crystal	space group	case	method	remark	result
(001)-oriented B12 Hf1 surface	Fm-3m, cubic	11.0 Å thick layer	r²SCAN	-	surface energy σ 3.93 J m⁻²
C5 V2 Zr3	R-3m, rhombohedral	point defect Ti_Zr (site 2 of 2), 1/12 substitution	r2SCAN+SOC	doubtful: the cells may differ in a second way, such as a distortion that only some of them made, so their differences needn't come from the stated change	N(E) within ~0.4 eV of E_F 0.281 states/eV per atom
Cr1 Ir5	P4/mmm, tetragonal	-	HSE	-	N(E) within ~0.4 eV of E_F 0.675 states/eV per atom
ordered Y3Sc0.5Ga0.5N4	R-3m, rhombohedral	point defect C_N (site 2 of 4), 1/24 substitution	DSH	-	calculated widest DOS gap near the Fermi level E_F 0.835 eV; calculated gap between the highest occupied and lowest unoccupied levels 0.835 eV; total magnetic moment per cell 1 μ_B; maximum local spin moment 0.618 μ_B
(001)-oriented La1 Rh1 Si1 surface	P2_13, cubic	12.7 Å thick layer	LDA	-	N(E) within ~0.2 eV of E_F 0.622 states/eV per atom
Cs2PbCl2At2	I4/mmm	(100) surface, 8.5 Å film	LDA	-	E_vac − E_VBM 5.16 eV
Cu1 Si3 Sr1	I4mm, tetragonal	point defect In_Si (5-fold site), 1/27 substitution	r²SCAN	-	energy of substitution 0.33 eV
Ca3 Ir4 Sn4	I-43m, cubic	-	SG4	doubtful: it includes the strain energy of another functional's geometry	formation enthalpy -0.48 eV/atom
CuBSSe	I212121	-	HSE	-	cell volume per atom 15.5 A^3/atom
La3 Pt2 Si4	C2/m, monoclinic	point defect V_Pt^0, periodic cell with 27 atoms	WC	-	N(E) within ~0.4 eV of E_F 0.634 states/eV per atom
W3MoS7Se	Pm	sheet, 2 layers	rev-vdW-DF2	doubtful	electron affinity (EA) 4.07 eV
(10-10)-oriented Au1 Cu1 Pd6 Sn4 surface	P-3m1, trigonal	11.7 Å thick layer	HSE	-	WF 4.62 eV
Zr4FeCo	I422	neutral Zr vacancy, 24-atom cell, from the pure elements	r²SCAN	-	formation energy E_f 2.95 eV
Cd2 La2 O2 P1 Sb1	P4mm, tetragonal	point defect N_O, 1/8 substitution	HSE	-	energy of substitution 4.34 eV
Nb1 O1 Zr3	R-3m, rhombohedral	point defect F_O, 1/7 substitution	r²SCAN	-	unit-cell parameter a 6.357 angstrom; cell length c 7.790 angstrom; avg. dopant–NN distance (6 neighbors) 2.309 angstrom; relative change in mean atomic volume 0.625 %
Al2 In1 N6 Sc3	Cm, monoclinic	-	r²SCAN	-	unit-cell parameter a 5.860 angstrom; unit-cell parameter b 3.384 angstrom; cell length c 16.06 angstrom; mass density 4.042 g/cm3; ⟨d_NN⟩ 2.001 angstrom; mean In–neighbor distance (4 nearest neighbors) 2.123 angstrom